First-principles data

compound, system, theory, remark, result
Ru-substituting Mn at the [001] symmetric tilt Σ5 (210) grain boundary in CsCl-type RuAl, solute coverage of one atom per 1.19 nm², RPBE, not checked against measurements, "Rice-Wang change in work of separation per solute atom, solute at its most stable site on either fracture surface (negative if embrittling) -0.24 eV"
C11b MoSi2 with Ag substituted on Si sites at the (112)[1-10] symmetric tilt grain boundary, solute coverage of one atom per 0.82 nm², PBEsol, not checked against measurements, "Rice-Wang change in work of separation per solute atom, solute at its most stable site on either fracture surface (negative if embrittling) -1.15 eV"
aluminum segregated at the Ir(111)∥TiN(001) coincidence interface, "one solute per 1.02 nm² of interface, lattice-matched at 16:11 surface cells with a 4.3° twist, mismatch strain of 3.6% and 0.3% taken up by TiN", RPBE, "the same calculation in r2SCAN missed its lab check; an idealized interface, with no sites tried inside the TiN", "ΔW_sep per solute atom (Rice-Wang), solute on the Ir fracture surface, negative for embrittlement -0.19 eV"
Cu substituting for Ni at the coincidence interface of NiAl(110) with Ru(0001), "one solute atom per 0.93 nm², matched at 8:15 surface cells, rotated by 30°, Ru strained by -0.2% and -2.2%", RPBE, "the same calculation in r2SCAN missed its lab check; an idealized interface, with no sites tried inside the Ru; the conductor would break within itself first", "ΔW_sep per solute atom (Rice-Wang), solute on the Ru fracture surface, negative for embrittlement 1.04 eV"
silicon segregated at the Rh(111)∥TiN(001) coincidence interface, "one solute per 1.00 nm² of interface, lattice-matched at 16:11 surface cells with a 4.3° twist, mismatch strain of 2.4% and -0.8% taken up by TiN", RPBE, "the same calculation in r2SCAN missed its lab check; an idealized interface, with no sites tried inside the TiN", "Rice-Wang embrittlement energy per solute atom, signed negative for embrittlers and positive for cohesion enhancers, solute ending up on the TiN fracture surface 2.43 eV"
Ag segregant at the O-terminated Cu(111)/α-Al2O3(0001) coincidence interface, "one solute per 0.72 nm² of interface, lattice-matched at 13:4 surface cells with a 13.9° twist, mismatch strain of -4.2% and -4.2% taken up by Al2O3", PBEsol, "the same calculation in r2SCAN missed its lab check; an idealized interface, with no sites tried inside the Al2O3; the conductor would break within itself first; the fracture surfaces are metastable; the bare oxygen-rich face may have a lower form", "ΔW_sep per solute atom (Rice-Wang), solute on the Cu fracture surface, negative for embrittlement -0.83 eV"
Ag at the Rh(111)/TaN(0001) coincidence interface with Ta-terminated WC-type TaN, "one solute per 1.00 nm² of interface, lattice-matched at 16:13 surface cells with a 13.9° twist, mismatch strain of 1.5% and 1.5% taken up by TaN", r2SCAN, "this method missed its lab check; an idealized interface, with no sites tried inside the TaN; the host has moments that may be an artifact; the conductor would break within itself first", "ΔW_sep per solute atom (Rice-Wang), solute on the Rh fracture surface, negative for embrittlement -0.77 eV; ΔW_sep (solute on the Rh fracture surface) -0.12 J/m^2"
Co at the coincidence boundary between Cu (111) and hexagonal wurtzite AlN (0001) terminated by Al, "one solute per 0.72 nm² of interface, lattice-matched at 13:9 surface cells with a 13.9° twist, mismatch strain of -2.2% and -2.2% taken up by AlN", r2SCAN, "this method missed its lab check; an idealized interface, with no sites tried inside the AlN; the host has moments that may be an artifact; the conductor would break within itself first; includes a transfer of charge that parted faces wouldn't have", "Rice-Wang embrittlement energy per solute atom, signed negative for embrittlers and positive for cohesion enhancers, solute ending up on the AlN fracture surface 0.53 eV; change in ideal work of separation per unit area on solute segregation, solute remaining on the AlN surface 0.12 J/m^2"
Mn_Si at the Σ9 (221)[1-10] STGB in fluorite-structured CoSi2, solute coverage of one atom per 1.27 nm², RPBE, not checked against measurements, "Rice-Wang change in work of separation per solute atom, solute at its most stable site on either fracture surface (negative if embrittling) 0.22 eV"
Ge solute at the (10-13)[1-210] symmetrical tilt grain boundary in hcp Ru, solute coverage of one atom per 0.67 nm², PBEsol, only its sign in r2SCAN was checked against measurements, "solute-induced change in the work of separation per solute atom in the Rice-Wang model, solute staying where cleavage leaves it (negative = embrittling) -1.44 eV"
In-doped Σ7(111) twist grain boundary in fcc Cu, solute coverage of one atom per 1.16 nm², r2SCAN, only its sign was checked against measurements, "Rice-Wang change in work of separation per solute atom, solute at its most stable site on either fracture surface (negative if embrittling) -0.99 eV; ΔW_sep per unit area with the solute on its preferred fracture surface, at the most stable site -0.14 J/m^2"
interstitial Cu at the Σ3 (111)[1-10] symmetric tilt grain boundary in rock-salt TiN, one solute atom per 0.70 nm², r2SCAN, not checked against measurements; the fracture surfaces are metastable, "Rice-Wang change in work of separation per solute atom, solute at its most stable site on either fracture surface (negative if embrittling) -7.50 eV; ΔW_sep per unit area with the solute on its preferred fracture surface, at the most stable site -1.72 J/m^2; free surface segregation energy E_seg (bulk TiN interstitial reference, solute in its lowest-energy site on either fracture surface, exothermic negative) -7.66 eV"
P at the coincidence interface of Ru(0001) with two sheets of graphene, "one solute atom per 0.82 nm², matched at 13:16 surface cells, rotated by 13.9°, graphene strained by -1% and -1%", r2SCAN+rVV10, "the same calculation in r2SCAN missed its lab check; an idealized interface, with no sites tried inside the graphene", "ΔW_sep per solute atom (Rice-Wang), solute on the Ru fracture surface, negative for embrittlement -0.70 eV; ΔW_sep (solute on the Ru fracture surface) -0.14 J/m^2"
Mn substituting for Co at the coincidence interface of B20 CoSi(001) with Ti-terminated TiN(111), "one solute per 1.15 nm² of interface, lattice-matched at 6:15 surface cells with a 0° twist, mismatch strain of 1.5% and -2.4% taken up by TiN", PBEsol, "the same calculation in r2SCAN missed its lab check; an idealized interface, with no sites tried inside the TiN; the interface was relaxed in a higher electronic state; the conductor would break within itself first", "Rice-Wang embrittlement energy per solute atom, signed negative for embrittlers and positive for cohesion enhancers, solute ending up on the TiN fracture surface 2.32 eV"
bcc Mo Σ19 (116)[1-10] symmetric tilt grain boundary containing Zr, solute coverage of one atom per 0.61 nm², PBEsol, only its sign in r2SCAN was checked against measurements, "solute-induced change in the work of separation per solute atom in the Rice-Wang model, solute staying where cleavage leaves it (negative = embrittling) 0.72 eV"
interstitial F at the Si-terminated NiSi2(111)–Ta-terminated WC-type TaN(0001) coincidence boundary, "one solute per 0.88 nm² of interface, lattice-matched at 7:12 surface cells with a 10.9° twist, mismatch strain of -1% and -1% taken up by TaN", r2SCAN, "this method missed its lab check; an idealized interface, with no sites tried inside the TaN; the host has moments that may be an artifact; the conductor would break within itself first", "Rice-Wang embrittlement energy per solute atom, signed negative for embrittlers and positive for cohesion enhancers, solute ending up on the TaN fracture surface -2.92 eV; change in ideal work of separation per unit area on solute segregation, solute remaining on the TaN surface -0.53 J/m^2"
interstitial B at the coincidence interface of Si-terminated CoSi2(111) with N-terminated wurtzite AlN(000-1), "one solute per 1.10 nm² of interface, lattice-matched at 9:13 surface cells with a 13.9° twist, mismatch strain of 0.7% and 0.7% taken up by AlN", PBEsol, "the same calculation in r2SCAN missed its lab check; an idealized interface, with no sites tried inside the AlN; it's nearly two separate defects in one place; may depend strongly on the coverage; on the faces it's nearly two separate defects; the conductor would break within itself first", "Rice-Wang embrittlement energy per solute atom, signed negative for embrittlers and positive for cohesion enhancers, solute ending up on the CoSi2 fracture surface -0.01 eV"
Ag at the coincidence interface of Mo(110) with N-terminated WC-type TaN(0001), "one solute atom per 1.05 nm², matched at 15:14 surface cells, rotated by 0.4°, TaN strained by 1.4% and -0.7%", PBEsol, "the same calculation in r2SCAN missed its lab check; an idealized interface, with no sites tried inside the TaN; the fracture surfaces are metastable", "Rice-Wang embrittlement energy per solute atom, signed negative for embrittlers and positive for cohesion enhancers, solute ending up on the TaN fracture surface -0.35 eV"
Mn substituting for Sc at the coincidence interface of Al3Sc(111) with Si-terminated 3C-SiC(111), "one solute atom per 1.16 nm², matched at 4:13 surface cells, rotated by 13.9°, SiC strained by 4.1% and 4.1%", r2SCAN, "this method missed its lab check; an idealized interface, with no sites tried inside the SiC; the conductor would break within itself first", "Rice-Wang embrittlement energy per solute atom, signed negative for embrittlers and positive for cohesion enhancers, solute ending up on the Al3Sc fracture surface 0.77 eV; change in ideal work of separation per unit area on solute segregation, solute remaining on the Al3Sc surface 0.11 J/m^2"
Mn at the coincidence interface of Mo(110) with β-Si3N4(0001), "one solute atom per 1.05 nm², matched at 15:2 surface cells, rotated by 19.5°, Si3N4 strained by 3.6% and 1.5%", r2SCAN, "this method missed its lab check; an idealized interface, with no sites tried inside the Si3N4; the fracture surfaces are metastable; the parted face has a broken bond, near which the guest sits; includes a transfer of charge that parted faces wouldn't have", "Rice-Wang embrittlement energy per solute atom, signed negative for embrittlers and positive for cohesion enhancers, solute ending up on the Si3N4 fracture surface -2.00 eV; change in ideal work of separation per unit area on solute segregation, solute remaining on the Si3N4 surface -0.30 J/m^2"
Ru substituting for Ti at the coincidence interface of C54 TiSi2(001) with Ti-terminated TiN(111), "one solute atom per 1.38 nm², matched at 7:19 surface cells, rotated by 4.2°, TiN strained by -3.1% and -3.6%, with a the shortest axis and c the longest", RPBE, "the same calculation in r2SCAN missed its lab check; an idealized interface, with no sites tried inside the TiN; the host has moments that may be an artifact; the interface was relaxed in a higher electronic state; the conductor would break within itself first", "Rice-Wang embrittlement energy per solute atom, signed negative for embrittlers and positive for cohesion enhancers, solute ending up on the TiSi2 fracture surface 0.08 eV"
Sn in place of Cu at the Σ = 5 (310) symmetric tilt grain boundary (tilt axis [001]) in θ-CuAl2, solute coverage of one atom per 0.91 nm², r2SCAN, not checked against measurements, "Rice-Wang change in work of separation per solute atom, solute at its most stable site on either fracture surface (negative if embrittling) -2.28 eV; ΔW_sep per unit area with the solute on its preferred fracture surface, at the most stable site -0.40 J/m^2; free surface segregation energy E_seg (bulk CuAl2 substitutional reference, solute in its lowest-energy site on either fracture surface, exothermic negative) -2.63 eV"
Ni segregated to the coincidence interface between Cu(001) and TiN(001), "one solute per 0.83 nm² of interface, lattice-matched at 13:9 surface cells with a 33.7° twist, mismatch strain of 1.5% and 1.5% taken up by TiN", r2SCAN, "this method missed its lab check; an idealized interface, with no sites tried inside the TiN", "ΔW_sep per solute atom (Rice-Wang), solute on the Cu fracture surface, negative for embrittlement 0.63 eV; ΔW_sep (solute on the Cu fracture surface) 0.12 J/m^2"
Sb segregant at the Ti-terminated Mo(110)/TiN(111) coincidence interface, "one solute per 0.98 nm² of interface, lattice-matched at 14:13 surface cells with a 0.8° twist, mismatch strain of 0.2% and -2.7% taken up by TiN", PBEsol, "the same calculation in r2SCAN missed its lab check; an idealized interface, with no sites tried inside the TiN", "ΔW_sep per solute atom (Rice-Wang), solute on the Mo fracture surface, negative for embrittlement -1.73 eV"
"Rh(In) Σ11 (113)/[1-10] symmetric tilt grain boundary, fcc Rh host with In at the boundary", solute coverage of one atom per 0.84 nm², r2SCAN, only its sign was checked against measurements, "Rice-Wang change in work of separation per solute atom, solute at its most stable site on either fracture surface (negative if embrittling) -1.15 eV; ΔW_sep per unit area with the solute on its preferred fracture surface, at the most stable site -0.22 J/m^2"
Ru-for-Ti substitutional defect at the coincidence heterointerface between C54 TiSi2(001) and Ta-terminated WC-type TaN(0001), "one solute atom per 1.38 nm², matched at 7:19 surface cells, rotated by 4.2°, TaN strained by -1.2% and -1.8%, with a the shortest axis and c the longest", RPBE, "the same calculation in r2SCAN missed its lab check; an idealized interface, with no sites tried inside the TaN; the conductor would break within itself first", "Rice-Wang embrittlement energy per solute atom, signed negative for embrittlers and positive for cohesion enhancers, solute ending up on the TiSi2 fracture surface -0.22 eV"
W substituting for Al at the coincidence interface of Al-terminated θ-CuAl2(001) with Ti(0001), "interfacial solute density of one atom per 1.08 nm², 3:15 surface cells in coincidence at 15°, titanium layer strained by 0.1% and -3.6%", PBEsol, "the same calculation in r2SCAN missed its lab check; an idealized interface, with no sites tried inside the Ti; the partner has distorted; the interface was relaxed in a higher electronic state; the conductor would break within itself first; the fracture surfaces are metastable", "Rice-Wang embrittlement energy per solute atom, signed negative for embrittlers and positive for cohesion enhancers, solute ending up on the CuAl2 fracture surface 0.98 eV"
Ta_Sc at the Σ5 (310)[001] STGB in L1₂ Al3Sc, solute coverage of one atom per 1.06 nm², r2SCAN, not checked against measurements, "Rice-Wang change in work of separation per solute atom, solute at its most stable site on either fracture surface (negative if embrittling) 0.16 eV; ΔW_sep per unit area with the solute on its preferred fracture surface, at the most stable site 0.02 J/m^2; free surface segregation energy E_seg (bulk Al3Sc substitutional reference, solute in its lowest-energy site on either fracture surface, exothermic negative) -0.32 eV"
P at the coincidence boundary between Mo (110) and hexagonal wurtzite AlN (000-1) terminated by N, "one solute per 0.84 nm² of interface, lattice-matched at 6:5 surface cells with a 19.5° twist, mismatch strain of 1.4% and -0.6% taken up by AlN", r2SCAN, "this method missed its lab check; an idealized interface, with no sites tried inside the AlN; includes a transfer of charge that parted faces wouldn't have", "Rice-Wang embrittlement energy per solute atom, signed negative for embrittlers and positive for cohesion enhancers, solute ending up on the AlN fracture surface -1.60 eV; change in ideal work of separation per unit area on solute segregation, solute remaining on the AlN surface -0.30 J/m^2"
"Ta-segregated Ru(0001)/TaN(0001) coincidence interface, with TaN in the WC prototype and N-terminated", "one solute per 1.01 nm² of interface, lattice-matched at 16:13 surface cells with a 13.9° twist, mismatch strain of 2.2% and 2.2% taken up by TaN", PBEsol, "the same calculation in r2SCAN missed its lab check; an idealized interface, with no sites tried inside the TaN; the fracture surfaces are metastable", "Rice-Wang embrittlement energy per solute atom, signed negative for embrittlers and positive for cohesion enhancers, solute ending up on the TaN fracture surface 0.40 eV"
Si at the Σ5 (001) twist grain boundary in fcc Al, one solute atom per 0.80 nm², RPBE, only its sign in r2SCAN was checked against measurements, "solute-induced change in the work of separation per solute atom in the Rice-Wang model, solute staying where cleavage leaves it (negative = embrittling) 0.00 eV"
Ti replacing Al at the Σ7 (321) symmetric tilt boundary about [-111] in CsCl-type NiAl, solute coverage of one atom per 0.92 nm², r2SCAN, not checked against measurements, "Rice-Wang change in work of separation per solute atom, solute at its most stable site on either fracture surface (negative if embrittling) 0.12 eV; ΔW_sep per unit area with the solute on its preferred fracture surface, at the most stable site 0.02 J/m^2; free surface segregation energy E_seg (bulk NiAl substitutional reference, solute in its lowest-energy site on either fracture surface, exothermic negative) -0.24 eV"